DFT results

Within r2SCAN+rVV10, Ba2CuAgSb2 in P-6m2 is found to have a quadrupole coupling size (Cu) of 40.0 MHz, a highest NQR line (Cu) of 20.0 MHz, a field gradient Vzz (Ag) of 20.2 ×10²¹ V/m² and a field gradient's asymmetry (Ag) of 0.00.